CoAuS2 in R-3m
functional: r2SCAN meta-GGA
first-order pressure coefficient of the electronic gap: -10.6 meV/GPa
calculated bandgap volume deformation potential α_V: 1.16 eV
calculated dE_g^dir/d ln V: -0.37 eV
bulk modulus B: 110 GPa

Mg2N4ScTa in P2/m, no. 10
functional: r2SCAN meta-GGA
mean atoms-in-molecules (AIM) basin volume for Mg: 4.8 Å3
mean atoms-in-molecules (AIM) basin volume for Sc: 8.2 Å3
mean atoms-in-molecules (AIM) basin volume for Ta: 9.7 Å3
mean atoms-in-molecules (AIM) basin volume for N: 14.5 Å3

C14H20N2O2S in P-1, no. 2
functional: r2SCAN+rVV10
ΔE_f: -0.1 eV per atom

Ge2LaNi2Ti in P-3m1, no. 164
functional: r2SCAN meta-GGA
volume per atom: 17 A^3/atom

CoNbTe2 in P21/c, no. 14
functional: r2SCAN+rVV10
relative change in magnetic moment per unit volumetric strain, (dM/M)/(dV/V): 1.31
bulk modulus B: 35.0 GPa

CaGe3Ir6Si in P-6m2, no. 187
functional: r2SCAN meta-GGA
V_zz(Ca): -1.49 ×10²¹ V/m²
EFG asymmetry (Ca): 0.00
size of the Ca NMR quadrupolar coupling C_Q: 1.47 MHz
highest NQR transition frequency for Ca: 0.315 MHz
V_zz(Ge): 7.03 ×10²¹ V/m²
EFG asymmetry (Ge): 0.95

GaNi3Ta2 in P63/mmc, no. 194
functional: r2SCAN meta-GGA
real part of the dielectric function at 633 nm: 1.0
imaginary relative permittivity (2nk) at 633 nm: 24

Mn3Ni2O8 in C2/m, no. 12
functional: r2SCAN+U shifted to the HSE06 gap
refractive index for 589 nm light polarised at an angle of 6° to the a-axis: 2.51
refractive index (589 nm, nearly ⊥ ab plane): 2.66
index of refraction along b at a wavelength of 589 nm: 2.68

AsBi2HO6 in Cm, no. 8
functional: r2SCAN shifted to the HSE06 gap + spin-orbit coupling
threshold energy for direct absorption of 1 per micrometer: 4.17 eV
calculated energy difference ΔE (absorption onset minus band gap): 1.08 eV
threshold energy for direct absorption of 10 per micrometer: 4.53 eV
direct contribution to the absorption coefficient at 589 nm: 0.00 per μm
theoretical maximum power conversion efficiency of a 0.5 μm thick solar cell from direct absorption: 0.0 %

Rb5NpS6 in C2/m
functional: r2SCAN+rVV10
centre of gravity of the occupied S 3p states with respect to the top of the valence band: -1.33 eV

Br3InMn in Pnma, no. 62
functional: r2SCAN+U+rVV10 shifted to the HSE06 gap
calculated energy difference ΔE (absorption onset minus band gap): 0.41 eV
threshold energy for direct absorption of 10 per micrometer: 3.72 eV
direct contribution to the absorption coefficient at 589 nm: 0.00 per μm
theoretical maximum power conversion efficiency of a 0.5 μm thick solar cell from direct absorption: 5.1 %

Ba3Cl2Cu2O4 in Pmma, no. 51
functional: HSE06 hybrid DFT
calculated band gap: 3.2 eV

AsLa4SiTe2 in P2/m, no. 10
functional: r2SCAN+rVV10
La 5d PDOS per atom integrated over occupied states: 2.0
La 4f PDOS per atom integrated over occupied states: 0.2
normalized first moment of the occupied La 4f projected density of states about E_F: -2.01 eV
Si 3p PDOS per atom integrated over occupied states: 3.1
normalized first moment of the occupied Si 3p projected density of states about E_F: -1.31 eV
As 4s PDOS per atom integrated over occupied states: 1.5

Al9Ca2Sr in R-3m, no. 166
functional: r2SCAN meta-GGA
stiffness matrix element C11: 108 GPa
stiffness matrix element C12: 35.7 GPa
stiffness matrix element C13: 36.4 GPa
stiffness matrix element C33: 125 GPa
stiffness matrix element C44: 34.4 GPa
stiffness matrix element C14: -7.0 GPa

AcAlNpO6 in P312, no. 149
functional: r2SCAN+U
Np 6d PDOS per atom integrated over occupied states: 1.6
centre of gravity of the occupied Np 6d states with respect to the top of the valence band: -3.59 eV
Np 5f PDOS per atom integrated over occupied states: 3.5
centre of gravity of the occupied Np 5f states with respect to the top of the valence band: -1.57 eV
O 2p PDOS per atom integrated over occupied states: 4.7
centre of gravity of the occupied O 2p states with respect to the top of the valence band: -2.38 eV

AgBa2GePd6 in C2/m, no. 12
functional: r2SCAN meta-GGA
C_abs/V of a small sphere in water (400–700 nm): 17 μm²/μm³
C_abs/V of a small sphere in water (700–1350 nm): 5.7 μm²/μm³

Cu3LaS3 in R-3, no. 148
functional: r2SCAN meta-GGA
mean atoms-in-molecules (AIM) basin volume for La: 20.4 Å3
mean atoms-in-molecules (AIM) basin volume for Cu: 13.2 Å3
mean atoms-in-molecules (AIM) basin volume for S: 23.8 Å3

LiInI4 (lithium tetraiodoindate) in P21/c, no. 14
functional: r2SCAN+rVV10
energy above hull (E_hull): 0.0 meV atom⁻¹
atomisation energy per atom: 2.55 eV per atom
ρ_calc: 4.61 g/cc
ΔH_f (incl. SOC): -0.854 eV per atom

Ge2IrLa6 in P-62m, no. 189
functional: r2SCAN meta-GGA
V_zz(Ge): -0.26 ×10²¹ V/m²
EFG asymmetry (Ge): 0.00
size of the Ge NMR quadrupolar coupling C_Q: 1.23 MHz
highest NQR transition frequency for Ge: 0.205 MHz

Ca3Mg7Ir4 in C2/m
functional: r2SCAN meta-GGA
C_abs/V of a small sphere in water (400–700 nm): 17 μm²/μm³
C_abs/V of a small sphere in water (700–1350 nm): 5.2 μm²/μm³

B2MoTa in Amm2, no. 38
functional: r2SCAN meta-GGA
bare intraband plasma frequency ħω_p: 6.00 eV
lowest principal unscreened plasma frequency: 5.23 eV
absorptance averaged over the solar spectrum in the opaque limit: 40 %
visible transmittance T_vis at a film thickness of 10 nm: 26 %
spectral extent of optical hyperbolicity: 0.00 eV
mean imaginary dielectric constant ε₂ due to interband transitions at wavelengths of 800 to 2500 nm: 31

La6PdGe2 in P-62m
functional: r2SCAN meta-GGA
ω_p: 1.87 eV
Fermi velocity v_F (rms): 2.08 ×10⁵ m/s
λ × ρ_0: 32.1 ×10⁻¹⁶ Ω m²
ħω_p,min: 1.78 eV
plasma frequency along the direction where it is highest: 2.05 eV
product of resistivity and electron mean free path along the most favourable axis: 26.8 ×10⁻¹⁶ Ω m²

Ga4Re in Im-3m, no. 229
functional: r2SCAN meta-GGA
density of states at the Fermi energy: 0.36 per eV per atom

NaO6P2Tl in C2/c, no. 15
functional: r2SCAN meta-GGA
Tl 6s PDOS per atom integrated over occupied states: 1.9
centre of gravity of the occupied Tl 6s states with respect to the top of the valence band: -2.08 eV
Tl 6p PDOS per atom integrated over occupied states: 0.5
centre of gravity of the occupied Tl 6p states with respect to the top of the valence band: -3.77 eV
P 3p PDOS per atom integrated over occupied states: 1.2
centre of gravity of the occupied P 3p states with respect to the top of the valence band: -5.99 eV